{"formula": "interstitial O in amorphous In-Ga-Zn-O with an In:Ga:Zn atomic ratio of 2:3:1", "case": "at a site where it rests at charge 0 as a peroxide ion, with O bonded to Ga at 1.93 Å, In at 2.18 Å, In at 2.41 Å, and O bonded to Ga at 2.04 Å, Ga at 2.25 Å", "xc": "DFT-HSE06", "remark": "a learned potential made the glass; not checked against measurements, and a related check on crystals missed; a single hole may be bound too weakly; one site in one model", "E_CBM - E(−/0) [eV]": 0.94, "E_CBM - E(2−/−) [eV]": 1.46, "acceptor ionization energy (−/0) [eV]": 1.79, "E(2−/−) - E_VBM [eV]": 1.27}
{"formula": "hydroxylated MgO(111) (bridging OH coverage 13.1 nm⁻²)", "case": "reaction OH* + EtSH → SEt* + H2O (surface group's replacement), 0.91 nm² supercell", "xc": "RPBE//r2SCAN+rVV10", "remark": "not checked against measurements", "E_ads before reaction (negative = bound) [eV]": 0.21}
{"formula": "gas-phase reaction PtF4 → PtF3 + F", "xc": "PBE0-D3(BJ)", "remark": "spin-orbit coupling is treated only roughly", "d(Pt-F) to the leaving ligand in the reactant [Å]": 1.865, "cumulative Wiberg-Mayer bond order of the leaving ligand to the remaining fragment": 0.60, "compliance-based force constant of the bond that breaks [N/m]": 465, "q_Bader(leaving ligand) in the reactant [e]": -0.52, "electronic dissociation energy to frozen fragments [kJ/mol]": 303}
{"formula": "bare TiN(100) slab", "case": "reaction [C5H4N]* + MoCl5 → Cl* + [C5H4N]MoCl4* at a full inhibitor layer of pyridine (bound by pyridine → C5H4N* + ½ H2; 4.5 per nm²), less one molecule per cell,, surface cell area 1.78 nm²", "xc": "r2SCAN+rVV10", "remark": "not checked against measurements; in the adsorbed product the ligand only bridges to the surface; other bonds change too", "reaction energy before product desorption, relative to the separated reactants [eV]": -2.43}
{"formula": "initially bare monoclinic ZrO2 (-111) surface after exchanging 3.0 O nm⁻² for 2 Cl apiece", "case": "1.33 nm² supercell", "xc": "HSE06//r2SCAN+rVV10", "vacuum-referenced valence-band maximum (VBM) of the slab [eV]": -8.25, "vacuum-aligned CBM energy of the slab [eV]": -3.79}
{"formula": "aqueous Si–N hydrolysis (cluster: Si(NH2)3-N(CH3)SiH3, model for: SiCN, reagent: H2O, assisting species: H3PO4)", "case": "extra explicit waters: 3, etchant: 1 M, mechanism: associative", "xc": "ωB97M-V/SMD//B3LYP-D4", "remark": "this method missed its lab check; probably overstates the barrier, as another protonated group would leave first; rough, as its top isn't a saddle; B3LYP-D4 and ωB97M-V disagree, so the saddle may be misplaced; ωB97M-V's Si-N barriers are far below those from measured etch rates", "electronic part (gas phase) of the Gibbs activation barrier at 25 °C [kJ/mol]": 155.7, "ΔΔG‡_solv (continuum model, 25 °C) [kJ/mol]": -63.0, "zero-point component ΔE_ZPE of the Gibbs activation energy at 25 °C [kJ/mol]": -12.9, "thermal enthalpy contribution to the Gibbs free energy of activation at 25 °C [kJ/mol]": -3.1, "entropy correction (-TΔS) to the Gibbs activation energy at 25 °C [kJ/mol]": 3.6}
{"formula": "SiH2(NHtBu)2 adsorbed on fluorinated wurtzite ZnO(10-10), with 11.9 F per nm²", "case": "adsorbed as the whole molecule, 0.50 per square nanometre", "xc": "rev-vdW-DF2//r2SCAN+rVV10", "remark": "not checked against measurements; the surface is metastable, as it has a lower form; a bond of the surface opens", "ΔE_ads (negative means binding) [eV]": -1.35}
{"formula": "amorphous In-Ga oxide (In:Ga = 1:1)", "case": "In atom (bonded to 5 O; 3.37 Å from the defect) at interstitial H (charge -1; as a hydroxyl; nearest metals Ga at 2.3 Å, In at 2.5 Å, In at 2.8 Å, In at 3.1 Å and In at 3.4 Å)", "xc": "HSE06 on r2SCAN geometries", "remark": "such values missed their lab check, which had only other elements; a learned potential made the glass; metals trap two of the electrons, and in HSE06 such forms are almost never as stable as charge +1; includes a lasting rearrangement of the glass", "nuclear quadrupole interaction constant C_Q(¹¹⁵In) [MHz]": 224}
{"formula": "indium phosphide", "sg": "F-43m", "case": "isotropic in-plane tensile strain, (111) orientation, out-of-plane lattice spacing optimized", "xc": "DFT-PBEsol", "mean in-plane true stress σ_∥ (biaxial ε = 24%) [GPa]": 11.6, "mean in-plane true stress σ_∥ (biaxial ε = 26%) [GPa]": 11.4}
{"formula": "C at the Ir(111)/TiN(111) coincidence interface with N-terminated TiN", "case": "A = 1.02 nm² per solute, coincidence lattice of 16:13 surface meshes, azimuthal rotation 13.9°, TiN strained by 0.8% and 0.8%", "xc": "DFT-r2SCAN", "remark": "not checked against measurements; an idealized interface, with no sites tried inside the TiN", "E_seg,min (from a bulk Ir interstitial site, negative if bound) [eV]": -1.54}
{"formula": "bare C54-TiSi2(001)", "case": "bis(tert-butylimido)bis(dimethylamido)molybdenum adsorbed, 1.57 nm² cell", "xc": "transition-state theory on optB88-vdW//r2SCAN+rVV10", "remark": "not checked against measurements; includes a rearrangement of the surface; the adsorbed molecule has a nearly broken bond; the slab has a lower form", "Arrhenius E_a for molecular desorption at 250 °C [eV]": 3.54, "lg(k_des/s⁻¹), molecular desorption, T = 150 °C": -17.6, "lg(k_des/s⁻¹), molecular desorption, T = 250 °C": -9.5, "lg(k_des/s⁻¹), molecular desorption, T = 350 °C": -4.0, "lg(k_des/s⁻¹), molecular desorption, T = 450 °C": -0.1}
{"formula": "H interstitial near the interface of fully strained Al0.25Ga0.75N on GaN(0001)", "case": "5.2 Å into the Al0.25Ga0.75N from interface 2, the N face, (000-1), of GaN against Al0.25Ga0.75N, bonded to 1 Ga + 1 N at charge +1, bonded to 3 Ga at charge -1", "xc": "DFT-r2SCAN", "remark": "one site in one model; shallow levels aren't counted", "thermodynamically stable charge state for E_F at the GaN valence band maximum [e]": 1, "equilibrium charge state with E_F at the conduction band edge of GaN [e]": -1}
{"formula": "solution equilibrium Cl^- + [Rh(H2O)6]^3+ <=> [RhCl(H2O)5]^2+ + H2O with water as the solvent", "xc": "ωB97M-V/SMD//B3LYP-D4 with no outer waters", "remark": "this method missed its lab check; the method's mean absolute error on like measurements is 8.1 log units", "log10 of the stability constant at 25 °C": 16.3, "standard reaction free energy ΔG° at 25 °C [kJ/mol]": -92.8}
{"formula": "neutral Cd atom interacting with a neutral Te atom in vacuum", "case": "lowest-energy state found, with respect to the isolated atoms", "xc": "scalar-relativistic CCSD(T)", "remark": "not checked against measurements", "interaction energy ΔE_int at 1.5 Å [eV]": 31.41, "interaction energy ΔE_int at 1.6 Å [eV]": 20.32, "interaction energy ΔE_int at 1.8 Å [eV]": 8.087, "interaction energy ΔE_int at 2 Å [eV]": 2.652, "interaction energy ΔE_int at 2.2 Å [eV]": 0.357, "interaction energy ΔE_int at 2.4 Å [eV]": -0.438}
{"formula": "a free-standing (001) film of 6 cation layers cut from polar orthorhombic (Pca21) HfO2", "case": "polar axis c, at -3% biaxial strain, bare, faces named by its polarization as cut", "xc": "r2SCAN+rVV10", "remark": "this method missed its lab check; the film left that phase as it relaxed, and what it became depends on the search", "Δd_1,2/d_bulk (cation layers counted from the positive-polarization face) [%]": 3.8, "Δd_2,3/d_bulk (cation layers counted from the positive-polarization face) [%]": 2.5, "Δd_3,4/d_bulk (cation layers counted from the positive-polarization face) [%]": 2.3, "Δd_4,5/d_bulk (cation layers counted from the positive-polarization face) [%]": 3.0, "Δd_5,6/d_bulk (cation layers counted from the positive-polarization face) [%]": 4.1}
{"formula": "amorphous Ga-Zn oxide (Ga:Zn = 1:1)", "case": "O atom (bonded to 4 Zn; 2.98 Å from the defect) at an O vacancy (charge +2; the missing O was bonded to 2 Ga and 1 Zn; nearest metals Ga at 1.9 Å, Ga at 2.0 Å, Zn at 2.2 Å, Zn at 3.1 Å and Ga at 3.2 Å)", "xc": "DFT-r2SCAN", "remark": "not checked against measurements; a learned potential made the glass; without the cell's charged background, about 0.2 eV higher per unit of positive charge; with the core hole its sign may differ", "O 1s XPS binding energy shift (initial-state approximation) referenced to the mean of all O sites in the defect-free film [eV]": 0.21, "initial-state chemical shift of the O 1s XPS binding energy from the same atom's defect-free value [eV]": 0.08}
{"formula": "amorphous SiO2 surface bearing 4.1 OH groups per nm²", "case": "reaction O-H* + RuCpEt(CO)2 → O-RuEt(CO)2* + CpH (RuCpEt(CO)2 = dicarbonyl(cyclopentadienyl)(ethyl)ruthenium) at a full inhibitor layer of (dimethylamino)trimethylsilane (bound by SiMe3(NMe2) + H* → SiC3H9* + C2H7N; 2.8 per nm²), surface cell area 1.45 nm², p = 10 Pa", "xc": "transition-state theory on optB88-vdW//r2SCAN+rVV10", "remark": "not checked against measurements; one patch of a glass that a learned potential made; the separated products may be too high; the slab has a lower form; with estimated vibrations", "activation energy from the local Arrhenius slope for gaseous product desorption at 250 °C [eV]": 0.58, "log10(k_des/s⁻¹) of the gaseous product at 250 °C": 11.0}
{"formula": "beta-Si3N4", "sg": "P63/m", "case": "P on Si's site next to a vacancy of N, charge -1, spin 1/2, on the N site with 3 Si at a mean 1.74 Å, about C1 symmetry, nucleus: Si with 3 N at 1.78 to 1.83 Å, 2.82 Å from the atom with the most spin", "xc": "r2SCAN on HSE06 geometries", "remark": "this charge is never the stable one; the isotropic part lacks core polarization", "Fermi-contact hyperfine coupling a for silicon-29 [MHz]": -409, "anisotropic ²⁹Si hyperfine constant b (A∥ = a + 2b) [MHz]": -20.6}
{"formula": "the gas-phase ion-pair formation e⁻ + MoO(NH2) → MoO⁺ + NH2⁻ + e⁻", "xc": "ωB97M-V//ωB97X-D3(BJ)", "remark": "not checked against measurements; a ground state's spin is unsure", "thermochemical threshold at 0 K [eV]": 10.88}
{"formula": "CsAuCl3", "sg": "Pm-3m", "case": "r2SCAN structure", "xc": "r2SCAN with spin–orbit coupling", "remark": "without dispersion, so weakly bound layers or chains may lie too far apart", "⟨v_F⟩ [×10⁵ m/s]": 8.74}
{"formula": "Cl-covered Re(0001) (5.7 Cl atoms per nm² on the terrace)", "case": "etch step *ReCl4 + *Cl → ReCl5(g) (the Re is an adatom, and takes Cl from the terrace), 1.05 nm² supercell", "xc": "rev-vdW-DF2//r2SCAN+rVV10", "remark": "not checked against measurements; the saddle may be that of another motion", "kinetic barrier [eV]": 0.42}
{"formula": "aluminum nitride", "case": "Si_Al, total spin moment of 1 μB in the 0 charge state and 0 μB in the -1 charge state", "xc": "DFT-HSE06", "remark": "one charge is never the lowest (negative U); from an extrapolated curve; such values missed their lab check", "energy released on relaxing charge state -1 from the equilibrium geometry of charge state 0 to its own [eV]": 1.37, "S_HR in charge state -1, from the geometry of charge state 0": 26}
{"formula": "amorphous multicomponent oxide with In, Ga and Zn cations in a mole ratio of 1:1:2", "case": "In atom (bonded to 5 O; 2.64 Å from the defect) at interstitial H (charge -1; as a hydroxyl; nearest metals In at 2.5 Å, In at 2.6 Å, In at 2.8 Å, Zn at 2.8 Å and Ga at 3.0 Å)", "xc": "LAK on r2SCAN geometries", "remark": "such values missed their lab check, which had only other elements; a learned potential made the glass; metals trap two of the electrons, and in HSE06 such forms are almost never as stable as charge +1; includes a lasting rearrangement of the glass", "nuclear quadrupole interaction constant C_Q(¹¹⁵In) [MHz]": -124}
{"formula": "p(2×2)-reconstructed Si(100) (initially bare, buckled dimers) after an uptake of 10.2 Cl atoms nm⁻²", "case": "one impact of a neutral 25 eV Ar atom, incident along the normal, on a line that passes 1.55 Å from Cl 0.7 Å below the top and 1.81 Å from Cl 1.9 Å below the top, slab at 0 K", "xc": "r2SCAN molecular dynamics", "remark": "not checked against measurements; one trajectory, not a mean", "kinetic energy of the scattered Ar [eV]": 2.09, "fraction of incident energy retained by the reflected Ar [%]": 8.4, "Ar reflection angle (from the surface normal) [deg]": 15, "angular deflection of the scattered argon from its initial direction [deg]": 165}